r2SCAN+rVV10 run on monoclinic C4H12CoN2O6S2 (space group P21/c) finished: stiffness coefficient c44 = 15.6 GPa, stiffness coefficient c55 = 18.1 GPa, stiffness coefficient c66 = 16.6 GPa, stiffness coefficient c15 = 3.8 GPa, stiffness coefficient c25 = 4.1 GPa, stiffness coefficient c35 = 6.3 GPa
DFT-r2SCAN run on tetragonal Ir5CuAl4 (space group P4/mmm) finished: first-neighbor distance r(Ir–Al) = 2.52 Å, first-neighbor distance r(Ir–Cu) = 2.60 Å
DFT-r2SCAN run on Cs2RbPuO5 (space group Immm) finished: magnetic moment per atom = 0.0 Bohr magnetons per atom
DFT-r2SCAN run on rhombohedral Li4Pt3Si (space group R32) finished: principal EFG component V_zz at the Si site = 1.69 ×10²¹ V/m², quadrupole asymmetry parameter for silicon = 0.00
DFT-r2SCAN run on orthorhombic CaY2Se3 (space group Immm) finished: L* value = 55, a* coordinate in CIELAB color space = 34, b* = 41, CIE 1976 a,b chroma = 54
r2SCAN+U shifted to the HSE06 gap run on Sr3CaMnO6 (space group R-3c) finished: absorption threshold for vertical transitions at α = 1 μm⁻¹ = 4.09 eV, calculated absorption onset relative to the band gap = 0.00 eV, absorption threshold for vertical transitions at α = 10 μm⁻¹ = 4.10 eV, direct optical absorption coefficient α at λ = 589 nm = 0.00 per μm, ideal PCE at 0.5 μm absorber thickness (direct transitions only) = 0.0 %
r2SCAN+U+rVV10 run on orthorhombic iron(II) bromide (space group Ibam) finished: m_e* = 18.00 m_e
DFT-r2SCAN run on tetragonal Cs3Ga4Al5 (space group I-4m2) finished: Cs 5p electron count per atom (filled states) = 5.9, VBM-referenced center of mass of the occupied Cs 5p partial DOS = -9.92 eV, Ga 4s electron count per atom (filled states) = 1.1, VBM-referenced center of mass of the occupied Ga 4s partial DOS = -6.08 eV, Ga 4p electron count per atom (filled states) = 2.3, VBM-referenced center of mass of the occupied Ga 4p partial DOS = -2.61 eV
DFT-r2SCAN run on rhombohedral Ho2Fe17C3 (space group R-3m) finished: elastic shear modulus = 82.3 GPa, Young's modulus = 210 GPa, Poisson's ratio ν = 0.27, theoretical density = 8.01 g/cm³, bulk modulus = 154 GPa, universal elastic anisotropy index = 0.05
r2SCAN+U run on orthorhombic Cs3CrF7 (space group Pbam) finished: hole mass along the b-axis = 2.2 m_e, hole effective mass along a = 2.4 m_e, effective hole mass along the crystallographic c axis = 42 m_e
DFT-r2SCAN run on NaZn3(H2AsO4)(AsO4)2 (space group C2/c) finished: first-neighbor distance r(H–O) = 1.08 Å, first-neighbor distance r(As–O) = 1.67 Å, first-neighbor distance r(Zn–O) = 2.02 Å, first-neighbor distance r(Na–O) = 2.35 Å
DFT-r2SCAN run on tetragonal K4CrO5 (space group I4) finished: mean atomic volume = 17 Å³ per atom
DFT-r2SCAN run on orthorhombic ScPd3Ga (space group Cmcm) finished: imaginary part of the interband dielectric function at 0.5 eV = 71, imaginary part of the interband dielectric function at 0.75 eV = 40, imaginary part of the interband dielectric function at 1 eV = 24, imaginary part of the interband dielectric function at 1.25 eV = 15, imaginary part of the interband dielectric function at 1.5 eV = 12, imaginary part of the interband dielectric function at 2 eV = 13
DFT-r2SCAN run on orthorhombic Y3AsO6 (space group Cmc21) finished: m_e* = 2.50 m_e
r2SCAN+U+rVV10 run on monoclinic Cu2Fe2Br7 (space group C2/c) finished: average volume of copper atoms by Bader partitioning = 14.1 Å3, average volume of iron atoms by Bader partitioning = 14.2 Å3, average volume of bromine atoms by Bader partitioning = 37.2 Å3
DFT-r2SCAN run on tetragonal Sr2MgAg3Ge4 (space group P-4m2) finished: principal EFG component V_zz at the Sr site = 3.09 ×10²¹ V/m², quadrupole asymmetry parameter for strontium = 0.08, magnitude of the Sr quadrupole coupling constant = 22.8 MHz, position of the highest-frequency peak in the strontium NQR spectrum = 3.79 MHz, principal EFG component V_zz at the Mg site = -0.44 ×10²¹ V/m², quadrupole asymmetry parameter for magnesium = 0.00